Simulation summary

Si on As's site next to a vacancy of Ga in zinc-blende GaAs (F-43m) (charge -2) was studied in DFT-r2SCAN (remark: such values missed their lab check; one k-point can split like atoms by about 0.3 eV), where its initial-state As 3d binding-energy shift from the perfect crystal (mean over 3 atoms 2.8 Å from the defect's centre) equals -1.00 eV and its initial-state As 3d binding-energy shift from the perfect crystal (mean over 3 atoms 5.0 Å from the defect's centre) equals -0.24 eV.
A vacancy of As next to a vacancy of In in CuAu-I ordered InGaAs2 (P-4m2) (In and Ga in alternate (001) planes (the real alloy is mostly random), charge 0) was studied in DFT-r2SCAN (remark: such values missed their lab check; one k-point can split like atoms by about 0.3 eV), where its initial-state As 3d binding-energy shift from the perfect crystal (one atom 2.8 Å from the defect's centre) equals -0.53 eV, its initial-state As 3d binding-energy shift from the perfect crystal (mean over 2 atoms 3.0 Å from the defect's centre) equals -0.60 eV, its initial-state As 3d binding-energy shift from the perfect crystal (mean over 2 atoms 4.2 Å from the defect's centre) equals 0.17 eV, its initial-state As 3d binding-energy shift from the perfect crystal (mean over 2 atoms 5.1 Å from the defect's centre) equals 0.31 eV and its initial-state As 3d binding-energy shift from the perfect crystal (one atom 5.2 Å from the defect's centre) equals 0.36 eV.